Compound & Case & Method & Remark & Quadrupole coupling C_Q of ⁶⁷Zn [MHz] \\
\hline
InGaZnO4 (amorphous, low density, 4.75 g/cm³) & Zn atom (bonded to 4 O at 1.91 to 2.07 Å), undefected host, quenched structure no. 4 & LAK on r2SCAN geometries & such values missed their lab check; a learned potential made the glass & 21.5 \\